Within RPBE on rescaled r²SCAN geometries, an O interstitial in niobium disilicide (P6222) (under 1 bar each of H2O and H2, if no compound forms) (remark: not checked against measurements) is found to have a log10 of the solubility in O atoms per host atom (100 °C) of -33.9, a log10 of the solubility in O atoms per host atom (400 °C) of -19.8 and a log10 of the solubility in O atoms per host atom (800 °C) of -13.1.